A P dopant on a Se site in ordered AlSe0.5S0.5 (space group P-6m2, no. 187) (site fraction 1/18) was studied in revTPSS, where its cell spin magnetic moment equals 1 Bohr magnetons and its highest spin magnetic moment among all atomic sites equals 0.178 Bohr magnetons.
Within PBE+D3(BJ), a neutral S-on-Cd antisite (site 3 of 3) in MgCd3Zn2S6 (space group P1, no. 1) (calculated in a cell of 24 atoms) is found to have a cell spin magnetic moment of 1.989 Bohr magnetons and a highest spin magnetic moment among all atomic sites of 0.854 Bohr magnetons.
A Fe dopant on a Mo site in 2H-molybdenum disulfide (space group P6_3/mmc, no. 194) (site fraction 1/8) was studied in DFT (LDA), where its cell spin magnetic moment equals 2 Bohr magnetons and its highest spin magnetic moment among all atomic sites equals 1.658 Bohr magnetons.
Within vdW-DF-cx, a neutral Cd vacancy (site 4 of 4) in Cd4Hg2SSe5 (space group P3m1) (36-atom cell) (remark: doubtful) is found to have a cell spin magnetic moment of 0.405 Bohr magnetons and a highest spin magnetic moment among all atomic sites of 0.101 Bohr magnetons.
Cu substituting for Ag in AgCrSe2 (space group R3m) (1 in 7) was studied in DFT-r2SCAN, where its cell spin magnetic moment equals 21 Bohr magnetons and its highest spin magnetic moment among all atomic sites equals 3.173 Bohr magnetons.
Within r²SCAN+D3(BJ)-ATM, a neutral V vacancy in VOCl (space group Pmmn) (under +1.5% of biaxial strain in the (001) plane, 24-atom cell) is found to have a cell spin magnetic moment of 11 Bohr magnetons and a highest spin magnetic moment among all atomic sites of 1.307 Bohr magnetons.
P substituting for C in 3C-SiC (space group F-43m) (1 in 27) was studied in MS2 (remark: doubtful), where its cell spin magnetic moment equals 0.322 Bohr magnetons and its highest spin magnetic moment among all atomic sites equals 0.002 Bohr magnetons.
Within PBE+D3, a Cd dopant on a Ga site (next to 1 Ga and 3 S) in ordered GaSe0.5S0.5 (space group P-6m2, no. 187) (site fraction 1/16) (remark: doubtful) is found to have a cell spin magnetic moment of 0.193 Bohr magnetons and a highest spin magnetic moment among all atomic sites of 0.050 Bohr magnetons.
Within DFT-PBE, an In dopant on a Ba site (site 2 of 2) in Ba3Zr2HfO9 (space group P-3m1, no. 164) (site fraction 1/6) (remark: doubtful: the moment doesn't fit the electron count, so bands are partly filled on this k-mesh) is found to have a cell spin magnetic moment of 0.875 Bohr magnetons and a highest spin magnetic moment among all atomic sites of 0.335 Bohr magnetons.
Within DFT (LDA), a neutral As vacancy in Al4P3As (space group P-4m2) (under +1.5% of biaxial strain in the (001) plane, 32-atom cell) (remark: doubtful) is found to have a cell spin magnetic moment of 0.970 Bohr magnetons.
A Pb dopant on a Ga site in gallium phosphide (space group P3m1, no. 156) (site fraction 1/18) was studied in PBE+D3(BJ) (remark: doubtful), where its cell spin magnetic moment equals 0.384 Bohr magnetons and its highest spin magnetic moment among all atomic sites equals 0.032 Bohr magnetons.
A Fe dopant on a Ti site in BaPbTi2O6 (space group Imm2, no. 44) (with 25% iron) was studied in DFT-PBE, where its cell spin magnetic moment equals 4 Bohr magnetons and its highest spin magnetic moment among all atomic sites equals 2.849 Bohr magnetons.
A Pb dopant on an Al site in CuAlSi2N4 (space group I-4, no. 82) (site fraction 1/4) was studied in DFT-PBE (remark: doubtful), where its cell spin magnetic moment equals 0.374 Bohr magnetons and its highest spin magnetic moment among all atomic sites equals 0.066 Bohr magnetons.
Within DFT-r2SCAN, a Ga dopant on a Si site in GeSiN2O (space group P2_1, no. 4) (site fraction 1/6) is found to have a cell spin magnetic moment of 1 Bohr magnetons and a highest spin magnetic moment among all atomic sites of 0.167 Bohr magnetons.
Within SCAN, a Bi dopant on a Sn site in Mg2SnGeO6 (space group R3, no. 146) (site fraction 1/4) is found to have a cell spin magnetic moment of 1 Bohr magnetons and a highest spin magnetic moment among all atomic sites of 0.177 Bohr magnetons.
Within DFT-PBE, Ti substituting for B in w-BN (space group P63mc) (1 in 24) (remark: doubtful) is found to have a cell spin magnetic moment of 1 Bohr magnetons.